Computed values

MgCdSn2As4 (I-4, tetragonal), at the lattice parameters of MgCdSn2P4; DFT-PBEsol; mean distance to the nearest neighbour: 2.514 Å; mean distance from the As site to its 4 nearest neighbours: 2.531 Å
TiSiC2 (P63mc, hexagonal); DFT-PBEsol; volume: 12 Å³/atom
Na4SSe (P4/mmm, tetragonal); PET-MAD-S 1.6 (machine-learned potential); volume: 24 Å³/atom
LaFe2Ge2 (I4/mmm); PET-OMat-S (machine-learned potential); volume: 18 Å³/atom
Cs2In2Br3Cl3 (Fmm2); DFT-PBEsol; hole mass (harmonic mean over directions): 0.498 m_e
InGaAsSb (Pmm2, orthorhombic), (010) in-plane biaxial strain of -1.5%; DFT-PBEsol; energy relative to the unstrained cell: 4.358 meV/atom; mean in-plane stress, positive in tension: -1.606 GPa
HfZr3O8 (P-4m2, tetragonal), uniaxially strained by +0.8% along [110]; HSE06@PBE; theoretical smallest direct gap: 6.152 eV
Hf3Zr3N4O6 (Cm, monoclinic); DFT-r2SCAN; volume: 14 Å³/atom